According to r2SCAN meta-GGA, Mg2Ga in P-62c has an E_form of -0.15 eV atom⁻¹. Experiment gives it a formation enthalpy of -27.2 kJ/mol (derived from measured fusion and liquid mixing enthalpies, fusion and mixing calorimetry).

At the VASP (PBE+U) level, the C center in Ga30In6N36 shows a defect level above the VBM of 0.9546 eV, a log10 of the capture coefficient for holes of -9.00 cm³/s, a DLTS T_max of 496 K and a photoluminescence energy of 1.35 eV.

At the DFT code (PBEsol) level, Si: the Si(001) surface with 1 Ge and 2 Si added, structure 7b4038 shows a net change in energy since the start of 0.00 eV.

At the r2SCAN meta-GGA level, Zr5SiSb3 in P63/mcm (no spin) shows an E_form of -0.90 eV atom⁻¹.

At the r²SCAN+rVV10 level, Sn2CaN2 in P-3m1, trigonal shows an E_form of -0.47 eV atom⁻¹.

At the HSE06 hybrid DFT level, Li3NaSe2 in P-4m2, tetragonal shows an atomic volume of 20.0 A^3/atom.

According to HSE06 hybrid DFT, RbZnScF6 in F-43m has a theoretical smallest direct gap of 9.05 eV.

According to r²SCAN+rVV10, CaCN2 in R-3m has an E_form of -1.06 eV atom⁻¹. Experiment gives it a formation enthalpy of -84 kcal/mol (298 K).

According to HSE (32% exact exchange), Sn in strained Al20Ga26B2N48 (ε = +2%) has an excess energy over the unstrained binary constituents of 85 meV per cation.

According to r2SCAN meta-GGA, OsSmSi3 in I4mm, tetragonal (remark: 4f moments left out) has a magnetization M of 0.00 μB/atom.

At the r2SCAN meta-GGA level, the (0001) facet of Bi4Na3Te8 in P-3m1, trigonal shows a workfunction of 5.77 eV.

At the GGA-PBEsol level, PdLaGe in I41md, tetragonal shows a magnetization M of 0.00 μB/atom.